Simulation summary

Formula  Symmetry  Case  Functional  Remark  Result  expt.
BaPtBi  P-6m2  neutral H interstitial, 24-atom cell, from the pure elements  DFT (r2SCAN)  -  ΔEf 0.00 eV  -
TiW2NbO8  Pmm2  Ta substituting for W (site 2 of 2), 1 in 4  optB86b-vdW  doubtful: it includes the strain energy of another functional's geometry  substitution energy E_sub -2.98 eV  -
fluorite-type cobalt disilicide  -  Cr on the Si site (Cr_{Si}), 1-in-16 replacement  DFT (r2SCAN)  -  electronic density of states near the Fermi level (within about 0.4 eV) 0.352 states/eV per atom  -
HfZr2TaS8  C2/m, no. 12  Bi on the S site (Bi_{S}) (site 3 of 4), 1-in-16 replacement  r2SCAN+D3(BJ)  -  electronic density of states near the Fermi level (within about 0.4 eV) 0.356 states/eV per atom  -
In5Ga3P4As4  Cm, no. 8  neutral Ga monovacancy (V_{Ga}) (site 3 of 3), 32 atoms per supercell, pure elements as reference  DFT (r2SCAN)  -  ΔEf 3.89 eV  -
Sr2ZnPBi  Cmc21, no. 36  Te on the P site (Te_{P}), 25% Te substitution  vdW-DF3-opt1  -  calculated HOMO-LUMO energy gap ΔEHL 0.000 eV  -
V2Ti2O7  C2/m, no. 12  (010)-oriented surface, 4.3 Å slab  r2SCAN+D3(BJ)-ATM  -  ionization potential (IP) 4.43 eV  -
Lu2ZrTiO7  Imma  -  DFT-PBEsol  -  median energy of optical transitions 7.638 eV; hole conductivity effective mass (directional harmonic mean) 1.103 m0  -
zinc-blende BeS  F-43m  -  DD-r2SCANH  -  calculated widest DOS gap near the Fermi level EF 4.775 eV; calculated HOMO-LUMO energy gap ΔEHL 4.775 eV  band gap = 5.5 eV
Hf3NbAl2C2  P3m1, no. 156  neutral C self-interstitial (C_{i}), periodic cell with 32 atoms  DFT (r2SCAN)  -  largest displacement magnitude among host-lattice atoms 0.098 Å  -
AgZnGa  I4mm  In substituting for Zn, 1 in 9  DFT (LDA)  -  electronic density of states near the Fermi level (within about 0.4 eV) 0.250 states/eV per atom  -
HfRhNi4  F-43m, no. 216  Ir on the Rh site (Ir_{Rh}), 1-in-4 replacement  optB86b-vdW  -  electronic density of states near the Fermi level (within about 0.4 eV) 1.386 states/eV per atom  -